Simulation summary

Crystal; Space group; System; Functional; Remark; Result
Mo atom inserted into amorphous MgAl2O4; -; in the +4 charge state, mean over the most stable site of each cell; r²SCAN; a learned potential made the glass; "Bader charge of Mo 2.30 e; net spin moment 2 μB"
NbB2; P6/mmm, No. 191; Mo diffusing interstitially; r²SCAN; -; "Bader charge of Mo (at the transition state) 0.19 e; magnetic moment of Mo (at the transition state) 0 μB; relaxation volume (at the transition state) 26.2 Å³; shortest Mo-B distance (at the transition state) 2.07 Å; shortest Mo-Nb distance (at the transition state) 2.17 Å"
bare Mo(110) surface; -; "surface Mo atom (bonded to 10 Mo, and to S of the adsorbate; level with the adsorbate-free surface's top heavy atom) beside intact adsorbed SO2, adsorbed at a surface density of 0.89 × 10¹⁴ per cm²"; r2SCAN on r2SCAN+rVV10 geometries; at best metastable, as a reacted form is lower; "Bader charge of Mo (ground state) 0.07 e; Bader charge of Mo (with the core hole, counting its charge) -0.37 e"
an extra Mo atom in amorphous Na2Si2O5; -; charge 0, mean over cells' lowest sites; r²SCAN; a learned potential made the glass; "Bader charge of Mo 1.25 e; net spin moment 2 μB"
W(110)-(2×1) with 0.5 ML of O in threefold hollow sites; -; "Mo atom (in C5MoO5; bonded to 5 C, and to O of the surface) of reacted Mo(CO)6 (split into C5MoO5 (on O) and CO (on W)), adsorbed at a surface density of 0.88 × 10¹⁴ per cm²"; r2SCAN on r2SCAN+rVV10 geometries; other products may be lower; "Bader charge of Mo (ground state) 1.41 e; Bader charge of Mo (with the core hole, counting its charge) 1.15 e; adsorbate's gain of Bader electrons with the core hole (which overstates the charge transfer) 0.68"
Ru; P6_3/mmc, No. 194; cleavage through a sheet of Mo on Ru sites in the (0001) plane, Mo coverage 3.95 atoms nm⁻² or 1 per 4 primitive 1×1 cells of the plane, no net cell charge, cut through a 2.13 Å interlayer gap, Mo embedded in the bulk before separation; r²SCAN; -; "Bader charge of Mo 0.84 e; shortest Mo-Ru distance 2.664 Å; expansion normal to the sheet -0.01 Å"
Ge(100)-(2×1) with one OH and one H coadsorbed on each dimer in a non-alternating arrangement along the row; -; Mo atom (bonded to 2 O and 2 Cl, and to O of the surface) of intact adsorbed MoO2Cl2, adsorbed at a surface density of 0.78 × 10¹⁴ per cm²; r2SCAN on r2SCAN+rVV10 geometries; -; Bader charge of Mo (ground state) 2.51 e
Mo atom inserted into amorphous Y2Si2O7; -; in the +4 charge state, mean over the most stable site of each cell; r²SCAN; a learned potential made the glass; "Bader charge of Mo 2.27 e; net spin moment 2 μB"
Ir(111) with one fcc-bound O atom per four top-layer Ir atoms (2×2 periodicity); -; "Mo atom (in Cl3MoO; bonded to O and 3 Cl, and to O of the surface) of reacted MoOCl4 (split into Cl3MoO (on Ir and O) and Cl (on Ir)), adsorbed at a surface density of 0.98 × 10¹⁴ per cm²"; r2SCAN on r2SCAN+rVV10 geometries; other products may be lower; "Bader charge of Mo (ground state) 2.33 e; Bader charge of Mo (with the core hole, counting its charge) 1.87 e; adsorbate's gain of Bader electrons with the core hole (which overstates the charge transfer) 1.21"
Mo atom inserted into amorphous GeS2; -; in the +3 charge state, mean over the most stable site of each cell; r²SCAN; "a learned potential made the glass; the guest binds to a flaw of the glass in some cells"; "Bader charge of Mo 1.46 e; net spin moment 2 μB"